DFT results

MnP-type iron monophosphide ((001) plane strained biaxially by +4.5%) was studied in DFT (PBE), where its magnetic moment equals 0.00 μB per atom. Within PET-OMAD-S (machine-learned potential), Mg4AlSb [R-3m] is found to have a volume of 24.9 Å³ per atom. Within r2SCAN meta-GGA, cubic K<sub>2</sub>ZnZrO<sub>4</sub> [F-43m] is found to have a theoretical smallest direct gap of 2.656 eV. hexagonal NbW<sub>2</sub>C<sub>3</sub> [P-6m2] (P3m1 site ordering, fraction of unlike pairs = 33%) was studied in PET-OMat-S (machine-learned potential), where its formation energy equals -0.05 eV per atom.